Calculated properties

Calculations on Ta3CoW2Mo3 (No. 146) with PBEsol (remark: doubtful: it includes the strain energy of another functional's geometry) yield an energy relative to the composition-weighted average of TaWMo and TaCoMo in their P3m1 forms of 25.17 meV atom⁻¹.